Within rVV10, monoclinic GaSc₃Se₃Te₃ (Pm) is found to have an E_form of -1.14 eV atom⁻¹.
Within SCAN, rhombohedral Au₃TeSe₃Br (R3m) (remark: doubtful) is found to have a CBM effective mass of 0.19 m0.
Within DD-RSH-CAM, antifluorite lithium oxide (uniaxial strain ε = -0.5% along [001]) (remark: doubtful: differences from other cells or methods may come from unequal k-meshes, smearings or other settings) is found to have a calculated smallest valence-to-conduction band gap at the same k-point of 9.222 eV.
ScAl4AgSe8 (R3m) was studied in DFT (PBEsol), where its B0 equals 70 GPa.
IrAuIn2 (Fm-3m) was studied in WC, where its calculated energy band gap equals 0.00 eV.
Within GFN1-xTB (tight binding), 1T-titanium disulfide (uniaxial strain ε = +2% along [112̄0]) (remark: doubtful: it relaxed to a cell whose proportions differ from the given one's by over 8%; without LO-TO splitting) is found to have a highest phonon wavenumber at q = 0 (without LO–TO splitting) of 309 cm-1.
Within r2SCAN meta-GGA, orthorhombic La₂AuAg₃ (Pmm2) (P = 1 GPa) is found to have a softest optical mode frequency at q = 0 (negative if unstable) of 52.24 cm-1.
Within rVV10, GeIBr2 (C2/m) is found to have a calculated smallest valence-to-conduction band gap at the same k-point of 1.734 eV.
orthorhombic CaPb₂F₆ (Immm) was studied in SevenNet-0 (machine-learned potential), where its polycrystalline shear modulus in the Voigt-Reuss-Hill approximation equals 23.65 GPa, its isotropic Young's modulus in the Voigt–Reuss–Hill (VRH) scheme equals 63.23 GPa, its Voigt-Reuss-Hill Poisson ratio ν_VRH equals 0.337, its polycrystalline longitudinal sound velocity equals 3.887 km/s, its speed of sound (shear waves, polycrystal) equals 1.930 km/s and its ΘD (elastic) equals 253.2 K.
monoclinic Ba₂Ag₂Bi₂SeS₅ (Pm) was studied in DFT (PBEsol) (remark: doubtful), where its harmonic mean of the directional hole effective masses equals 1.575 m0.
Within DFT (PBEsol), rhombohedral Cd₅S₂Se₂Te (R3m) is found to have a softest optical mode frequency at q = 0 (negative if unstable) of 21.70 cm-1.
LiYTe2 (R-3m) was studied in DFT (PBEsol) (remark: without LO-TO splitting), where its highest phonon wavenumber at q = 0 (without LO–TO splitting) equals 230 cm-1.
Within DFT (PBEsol), trigonal Mn₂Hg₂SeTe₃ (P3m1) (remark: not the ground state) is found to have a B0 of 43 GPa.
tetragonal ordered CdSe₀.₅S₀.₅ (P4̄m2) (superlattice with a 2 + 2 repeat) was studied in r2SCAN meta-GGA, where its lattice thermal conductivity perpendicular to the c axis at 300 K equals 8.123 W/mK.
Within r2SCAN meta-GGA, CsCdYF6 (P312) (remark: doubtful) is found to have a harmonic mean of the directional hole effective masses of 6.278 m0.
Within HSE06 hybrid DFT, tetragonal Al₂BP₃ (I4̄m2) (sheared by +2.25% between the [001] and [110] axes) is found to have a calculated energy band gap of 1.67 eV.